Calculated properties

| Crystal | Case | Functional | N↑ − N↓ in the atom's Voronoi cell [electrons] |
|---|---|---|---|
| baddeleyite-type hafnium oxide | Nb_{Hf}–H_{i} center, charge +1, spin 1/2, about C1 symmetry, nucleus: Hf with 7 O at 2.04 to 2.24 Å, 3.52 Å from the atom with the most spin | PBEsol on HSE06 geometries | 0.005 |
| 4H-silicon carbide | complex of a C-on-Si antisite defect and vanadium incorporated on the Si sublattice, 4H polytype, charge -1, spin 1, on the quasi-cubic site of Si and the quasi-cubic site of Si, about C1 symmetry, nucleus: Si with 4 C at 1.85 to 1.90 Å, 3.03 Å from the atom with the most spin | DD-PBE0 on HSE06 geometries | 0.008 |